| Crystal | Symmetry | Functional | Remark | Highest zone-center phonon frequency [cm-1] |
|---|---|---|---|---|
| MgTi<sub>2</sub>Pt<sub>2</sub> | Immm | PET-OMat-S (machine-learned potential) | without LO-TO splitting | 371 |